Computed values

HSE predicts that MnGe4 (Im-3m) has a K0 of 67 GPa.
PET-OMAD-S (machine-learned potential) predicts that MoTa2VC2 (Pm, no. 6) has a K0 of 240 GPa.
GGA-PBEsol gives Zr2SiGeO8 (I-4) a K0 of 233 GPa.
GGA-PBEsol predicts that Sr5CaO6 (C2/m, no. 12) has a K0 of 96 GPa.